r2SCAN+rVV10 run on otherwise H-covered Si(110), reaction SiF4(g) → SiF3* + F* (dissociative adsorption) at two bonded surface atoms (bare Si and bare Si), 1.25 nm² cell (remark: not checked against measurements) finished: adsorption energy E_ads of the reactant (negative = exothermic) = -0.26 eV, energy change on forming the product from the separated reactants = -1.95 eV
HSE06-D3(BJ)//r2SCAN+rVV10 run on β-Si3N4(0001) surface with 6.0 OH groups and 6.0 NH groups per nm², etch step (*N)2(*NH)Si(OH) + HF(g) → (*N)2SiF(OH)···*NH2 (HF adding across the Si-N back bond (to *NH)), 1.50 nm² supercell (remark: not checked against measurements; the surface is metastable, as it has a lower form) finished: adsorption energy E_ads before reaction (negative = exothermic) = -0.52 eV, energy of reaction (infinitely separated reactants to product) = 0.50 eV
HSE06-D3(BJ)//r2SCAN+rVV10 run on amorphous SiO2 with 4.1 OH per nm², etch step (*O)2Si(OH)2 + HF(g) → (*O)SiF(OH)2 + *OH (HF breaking the Si-O back bond), at a site where one Si atom starts bonded to O at 1.60, O at 1.63, O at 1.64, O at 1.64 Å, 1.45 nm² cell (remark: not checked against measurements; one patch of a glass that a learned potential made; one site of one small amorphous model; the surface is metastable, as it has a lower form) finished: E_ads before reaction (negative = bound) = -0.57 eV
RPBE//r2SCAN+rVV10 run on clean Si(001)-(2×1), reaction H2O(g) → OH* + H* (dissociative adsorption; OH goes to the Si atom and H to the Ge atom) at the two atoms of one dimer (bare Si and bare Ge), surface cell area 2.36 nm² (remark: not checked against measurements) finished: E_ads before reaction (negative = bound) = -0.43 eV, E_rxn (product vs. separated reactants) = -1.58 eV